formula	symmetry	system	method	work function [eV]
SrNiAl2	R3m	(11-20) surface, 8.4 Å film	vdW-DF3-opt1	3.58